Computed values

According to r²SCAN+rVV10, S2V in R3m ([1-100] axis strained uniaxially by -2.4%) has a total magnetic moment per atom of 0.33 μ_B/atom.
According to DFT-r2SCAN, FeMgPt2 in P4/mmm (biaxial ε∥ = +1%, (001) plane) has a total magnetic moment per atom of 0.96 μ_B/atom.
At the DFT-r2SCAN level, CrO3Zn in R-3 shows a total magnetic moment per atom of 0.40 μ_B/atom.
At the DFT-PBEsol level, O6RuSr2Ti in Fm-3m shows a total magnetic moment per atom of 0.19 μ_B/atom.
According to r²SCAN+rVV10, tetragonal BFe2 (pressurized to 8 GPa) has a total magnetic moment per atom of 1.51 μ_B/atom. In the lab, BFe2 (CuAl2 type, I4/mcm) at ambient pressure shows a saturation moment per atom of 1.27 μB.
At the N12 level, Zr2Co in I4/mmm shows a total magnetic moment per atom of 0.16 μ_B/atom.
According to DFT-HSE06, CoMn2Ni in I-4m2 has a total magnetic moment per atom of 2.73 μ_B/atom.
According to BEEF-vdW, Mg2NiO3 in P-3m1 has a total magnetic moment per atom of 0.33 μ_B/atom.
According to DFT-HSE06, As2Co2Sr in I4/mmm (remark: doubtful: it relaxed to a cell whose proportions differ from the given one's by over 8%) has a total magnetic moment per atom of 0.39 μ_B/atom.
According to DFT-PBEsol, MnFeInGa in Pmmm (-2% biaxial strain in the (010) plane) has a total magnetic moment per atom of 1.16 μ_B/atom.
At the LAK level, AlFeNiTi in F-43m (biaxial ε∥ = +3%, (001) plane) shows a total magnetic moment per atom of 0.25 μ_B/atom.
According to PBE0, Rb2NiBr5 in I4mm has a total magnetic moment per atom of 0.12 μ_B/atom.
At the MS2 level, AlB2-type MnB2 in P6/mmm (+1.5% uniaxial strain along [1-100]) shows a total magnetic moment per atom of 0.00 μ_B/atom. In the lab, unstrained MnB2 (AlB2 type, P6/mmm) shows a saturation moment per atom of 0.0833 μB (bulk magnetic measurements).
According to DFT-r2SCAN, BaMn2Bi2 in I4/mmm (at 2 GPa) has a total magnetic moment per atom of 0.00 μ_B/atom.
According to MS-PBEl, CoCrNi2 in P4/mmm (in the CrCoPt2 lattice) has a total magnetic moment per atom of 1.54 μ_B/atom.
According to r²SCAN+rVV10, MnIr3 in P2/m has a total magnetic moment per atom of 0.00 μ_B/atom.